DFT results

When rhombohedral LaNiO3 is calculated with r2SCAN+rVV10, the density of states within about 0.4 eV of the Fermi level is 0.115 states/eV per atom, the spin polarisation near the Fermi level is 92.02 % and the largest spin moment on one atom is 1.000 μB.
We ran r2SCAN+SOC on a Si_C center (site 2 of 2) in C2MoTi [R3m, no. 160] (3.85% Si) and found that its density of states within about 0.4 eV of the Fermi level is 0.103 states/eV per atom.
When W substituting for Mo in A15 Mo3Ge [Pm-3n] (1 in 24) is calculated with PBEsol, the density of states within about 0.4 eV of the Fermi level is 0.500 states/eV per atom.
We ran HSE06 on Mg3AuN [Pm-3m] and found that its density of states within about 0.4 eV of the Fermi level is 0.269 states/eV per atom.
We ran LDA on a V_Mg (q = 0) center in Ca2MgNi2 [P4/mbm, no. 127] (30-atom cell) and found that its density of states within about 0.4 eV of the Fermi level is 0.651 states/eV per atom.
When Co7Ge6Hf4 [Im-3m, no. 229] is calculated with vdW-DF3-opt1, the density of states within about 0.4 eV of the Fermi level is 0.512 states/eV per atom.
When LaPdGa2Al4 [P4/mmm] is calculated with PBEsol, the density of states within about 0.4 eV of the Fermi level is 0.241 states/eV per atom.
We ran v2-sregTM on a V_Sc (q = 0) center in Pt2ScZn [P4/mmm, no. 123] (32-atom cell) and found that its density of states within about 0.4 eV of the Fermi level is 0.314 states/eV per atom.